Calculated properties

HSE06 gives BaFe2(PO4)2(0 0 1) [P1] (top layer Fe, then O, from the bulk band edges) an electron affinity of 1.88 eV.

r2SCAN predicts that a small hole polaron in Cu2MgSiSe3S [Cm] (remark: no self-trapped carrier was found) has a trapping energy of 0.00 eV.